{"compound": "tetragonal Hf₈N₅", "space_group": "P-4m2", "system": "+3.6% axial strain in the [001] direction", "method": "r²SCAN", "electronic density of states near the Fermi level (within about 0.4 eV) [states/eV per atom]": 0.413, "tension-positive uniaxial stress [GPa]": 9.702}
{"compound": "trigonal NiFeO₂", "space_group": "P3m1", "method": "AM05", "electronic density of states near the Fermi level (within about 0.4 eV) [states/eV per atom]": 1.015, "spin polarization around the Fermi energy [%]": -65.53, "highest spin moment of any atom [Bohr magnetons]": 3.674}
{"compound": "Mg6CdFeO8", "space_group": "P4/mmm", "system": "-0.5% biaxial strain in the (001) plane", "method": "PBE", "remark": "doubtful", "electronic density of states near the Fermi level (within about 0.4 eV) [states/eV per atom]": 0.186, "spin polarization around the Fermi energy [%]": -91.13}
{"compound": "Nb2W2SSe7", "space_group": "Pm", "system": "-1% biaxial strain in the (001) plane", "method": "PBE", "electronic density of states near the Fermi level (within about 0.4 eV) [states/eV per atom]": 0.445}
{"compound": "orthorhombic Al₈Cu₂PtCo", "space_group": "C222", "method": "PBEsol", "electronic density of states near the Fermi level (within about 0.4 eV) [states/eV per atom]": 0.438}
{"compound": "Cr2SeTe", "space_group": "Amm2", "method": "PBEsol", "electronic density of states near the Fermi level (within about 0.4 eV) [states/eV per atom]": 0.686, "highest spin moment of any atom [Bohr magnetons]": 3.120}
{"compound": "tetragonal FeCuSe₂", "space_group": "P-42m", "system": "under biaxial strain of +3% in the (001) plane, other dimensions fixed", "method": "PBEsol", "electronic density of states near the Fermi level (within about 0.4 eV) [states/eV per atom]": 0.411, "highest spin moment of any atom [Bohr magnetons]": 2.920, "strain energy per atom [meV/atom]": 9.858, "average in-plane stress (σ_xx + σ_yy)/2 (tensile > 0) [GPa]": 2.626}
{"compound": "spinel Ti₂LiO₄", "system": "(001) in-plane biaxial strain of +1.5%", "method": "PBEsol", "electronic density of states near the Fermi level (within about 0.4 eV) [states/eV per atom]": 0.338, "strain energy per atom [meV/atom]": 2.735, "average in-plane stress (σ_xx + σ_yy)/2 (tensile > 0) [GPa]": 3.020}
{"compound": "monoclinic Ti₂WNbO₈", "space_group": "Cm", "system": "(001) in-plane biaxial strain of +0.5%", "method": "r²SCAN", "electronic density of states near the Fermi level (within about 0.4 eV) [states/eV per atom]": 0.153, "strain energy per atom [meV/atom]": 0.697, "average in-plane stress (σ_xx + σ_yy)/2 (tensile > 0) [GPa]": 1.911}
{"compound": "hexagonal NbW₃S₈", "space_group": "P-6m2", "method": "GFN1-xTB (tight binding)", "electronic density of states near the Fermi level (within about 0.4 eV) [states/eV per atom]": 0.260}
{"compound": "trigonal Sn₅Ge₂Si₅", "space_group": "P3m1", "method": "r2SCAN+SOC", "electronic density of states near the Fermi level (within about 0.4 eV) [states/eV per atom]": 0.126}
{"compound": "orthorhombic InB₅N₄P₂", "space_group": "Amm2", "system": "P = 4.5 GPa", "method": "r2SCAN+D3(BJ)", "electronic density of states near the Fermi level (within about 0.4 eV) [states/eV per atom]": 0.064}
{"compound": "FePt3", "space_group": "P4/mmm", "system": "at 6 GPa", "method": "PW91", "electronic density of states near the Fermi level (within about 0.4 eV) [states/eV per atom]": 0.980, "highest spin moment of any atom [Bohr magnetons]": 3.121, "lab value": "FePt3 (Pm-3m) at ambient pressure: ordered moment = 3.3 μB (for Fe)"}
{"compound": "orthorhombic NiRu₃Si₈", "space_group": "Cmmm", "method": "LDA", "electronic density of states near the Fermi level (within about 0.4 eV) [states/eV per atom]": 0.451}
{"compound": "orthorhombic Hg₃AuO₂", "space_group": "Pmma", "method": "r2SCAN+rVV10", "electronic density of states near the Fermi level (within about 0.4 eV) [states/eV per atom]": 0.326}
{"compound": "Sn3MoSe4Te4", "space_group": "P3m1", "method": "rev-vdW-DF2", "electronic density of states near the Fermi level (within about 0.4 eV) [states/eV per atom]": 0.497}
{"compound": "cubic Ni₃CoSi₈", "space_group": "Pm-3m", "method": "LAK", "remark": "doubtful", "electronic density of states near the Fermi level (within about 0.4 eV) [states/eV per atom]": 0.133}
{"compound": "monoclinic W₃NbS₅Se₃", "space_group": "Pm", "system": "(001) in-plane biaxial strain of +2.25%", "method": "PBE+D3(BJ)", "remark": "doubtful", "electronic density of states near the Fermi level (within about 0.4 eV) [states/eV per atom]": 0.253}
{"compound": "orthorhombic Mo₂WTaSi₈", "space_group": "Pmmm", "method": "LDA (VWN)", "electronic density of states near the Fermi level (within about 0.4 eV) [states/eV per atom]": 0.222}
{"compound": "LiAlTaP3", "space_group": "Ama2", "system": "+4.5% shear strain between [001] and [010]", "method": "r²SCAN", "electronic density of states near the Fermi level (within about 0.4 eV) [states/eV per atom]": 0.260}
{"compound": "cubic Ni", "space_group": "Fm-3m", "system": "non-spin-polarized", "method": "LDA", "remark": "doubtful: the average over energy may be far from the value at the Fermi level itself, and can even change the other way", "electronic density of states near the Fermi level (within about 0.4 eV) [states/eV per atom]": 2.175}
{"compound": "hexagonal Mo₃TaS₈", "space_group": "P-6m2", "system": "(0001) in-plane biaxial strain of +4.5%", "method": "PBE+D3(BJ)", "electronic density of states near the Fermi level (within about 0.4 eV) [states/eV per atom]": 0.198, "strain energy per atom [meV/atom]": 56.22, "average in-plane stress (σ_xx + σ_yy)/2 (tensile > 0) [GPa]": 10.69}
{"compound": "cubic Cr₂CoO₄", "space_group": "Fd-3m", "method": "rSCAN", "remark": "doubtful: a missing or small moment may come from starting with too little spin, or none", "electronic density of states near the Fermi level (within about 0.4 eV) [states/eV per atom]": 1.113}
{"compound": "tetragonal Ag₃YBa₂O₆", "space_group": "P4/mmm", "method": "PW91", "remark": "doubtful", "electronic density of states near the Fermi level (within about 0.4 eV) [states/eV per atom]": 0.114}
{"compound": "orthorhombic Al₇Ni₂Nb₃", "space_group": "Fmmm", "method": "PBE", "electronic density of states near the Fermi level (within about 0.4 eV) [states/eV per atom]": 0.913}
{"compound": "monoclinic RuTaO₄", "space_group": "P2₁/c", "method": "r²SCAN", "remark": "doubtful", "electronic density of states near the Fermi level (within about 0.4 eV) [states/eV per atom]": 0.331, "spin polarization around the Fermi energy [%]": -83.59}
{"compound": "hexagonal SbB₇N₈", "space_group": "P-6m2", "system": "in the AlB₇N₈ lattice", "method": "PBE", "electronic density of states near the Fermi level (within about 0.4 eV) [states/eV per atom]": 0.059}
{"compound": "cubic V₂LiO₄", "space_group": "Fd-3m", "system": "under uniaxial strain of -4.5% in the [001] direction, other dimensions fixed", "method": "SCAN", "electronic density of states near the Fermi level (within about 0.4 eV) [states/eV per atom]": 0.279, "spin polarization around the Fermi energy [%]": 87.52, "highest spin moment of any atom [Bohr magnetons]": 1.388}
{"compound": "orthorhombic Ni₉FeMn₂", "space_group": "Cmmm", "system": "under biaxial strain of +2% in the (001) plane, other dimensions fixed", "method": "PBEsol", "electronic density of states near the Fermi level (within about 0.4 eV) [states/eV per atom]": 0.874, "spin polarization around the Fermi energy [%]": -17.33, "highest spin moment of any atom [Bohr magnetons]": 3.209, "strain energy per atom [meV/atom]": 10.39, "average in-plane stress (σ_xx + σ_yy)/2 (tensile > 0) [GPa]": 8.132}
{"compound": "La3Ti2AlO9", "space_group": "P-3m1", "system": "+3% shear strain between [0001] and [11-20]", "method": "PBE", "electronic density of states near the Fermi level (within about 0.4 eV) [states/eV per atom]": 0.384, "spin polarization around the Fermi energy [%]": 11.86, "highest spin moment of any atom [Bohr magnetons]": 0.304, "strain energy per atom [meV/atom]": 2.566, "shearing stress [GPa]": 2.300}
{"compound": "IrNi7Ge2Si6", "space_group": "Pm", "method": "PBEsol", "electronic density of states near the Fermi level (within about 0.4 eV) [states/eV per atom]": 0.299}
{"compound": "ZrTi6PtSi8", "space_group": "Pm", "method": "vdW-DF-cx", "electronic density of states near the Fermi level (within about 0.4 eV) [states/eV per atom]": 0.523}